Simulation summary

Task: estimate the DFT (r2SCAN) result for the InLaMg(213̄0) surface (P6₃/mmc).
Answer: surface energy 0.87 J/m²

Task: estimate the r2SCAN+U result for ZnMn4Fe2O7 (C2/m).
Answer: calculated least direct gap 1.71 eV

Q: What does DFT (r2SCAN) give for CdP₈Te (P2)?
A: The calculated band gap is 0.37 eV.

Q: What does r2SCAN+U give for MgCrF4 (Cc)?
A: The formation energy is -3.25 eV per atom.

Task: estimate the DFT (r2SCAN) result for BCMn₂O₆ (P1̄).
Answer: formation energy -2.03 eV per atom

Task: estimate the DFT (r2SCAN) result for As₂Ni₃Pb₂ (R3̄m).
Answer: volume 17.9 Å³ per atom

Q: What does LAK give for RbNaZn2P2 (P-3m1)?
A: The net magnetic moment is 0.00 μB per atom.

Q: What does DFT-PBE give for LiLuGe2O6 (P-31c) (compare: mixture)?
A: The band gap in PBE is 3.76 eV.

Task: estimate the LDA against the same mixture result for As₃BaGdTh (P3m1) (compare: mixture).
Answer: energy in LDA above the mixture of its competing phases 41 meV per atom

Task: estimate the DFT (r2SCAN) result for Fe₅LiS₈ (R3̄m).
Answer: largest atomic moment 3.57 μB, magnetisation 0.23 T, size of the spin polarisation at Fermi level 57 % and lead of parallel spins over the best other order -338 meV per magnetic atom

Task: estimate the r2SCAN+U+V result for Cl₄MnNi (Fdd2) (element: Ni).
Answer: mean U by linear response in r2SCAN 5.20 eV and mean V to the ligands by linear response in r2SCAN -0.01 eV

Q: What does r2SCAN+U give for CaF₆Mo (Fm3̄m)?
A: The volume is 18.7 Å³ per atom.

Q: What does r2SCAN+U give for CoMn2MoO6 (R3)?
A: The net magnetic moment is 0.00 μB per atom.

Task: estimate the r2SCAN+D4 result for C₄H₄N₂Br₂ (P1̄).
Answer: net magnetic moment 0.00 μB per atom

Q: What does r2SCAN+U give for Li4Ti3O7 (P1)?
A: The volume is 9.0 Å³ per atom.

Q: What does DFT (r2SCAN) give for Zr5CdPb3 (P63/mcm)?
A: The formation energy is -0.35 eV per atom.